Calculated properties

La3Mg3IrPd2 (P-62m) | r²SCAN | absolute value of the nuclear quadrupole coupling constant of magnesium 5.03 MHz | highest Mg NQR frequency 1.50 MHz | Pd-site Vzz 8.73 ×10²¹ V/m² | ηQ(Pd) 0.00 | absolute value of the nuclear quadrupole coupling constant of palladium 139 MHz | highest Pd NQR frequency 41.8 MHz
ZrTi4Se8 (R-3m) | r²SCAN | average volume per atom 22 A^3/atom
Pd2CuIn3 (P4/mmm) | r²SCAN | nearest-neighbour Cu–In distance 2.80 Å | nearest-neighbour Pd–In distance 2.82 Å
C8H16Cu4I4S4 (P4/n) | r²SCAN+rVV10 | absolute value of the nuclear quadrupole coupling constant of sulfur 36.7 MHz | highest S NQR frequency 19.6 MHz | I-site Vzz 42.2 ×10²¹ V/m² | ηQ(I) 0.31 | absolute value of the nuclear quadrupole coupling constant of iodine 702 MHz | highest I NQR frequency 207 MHz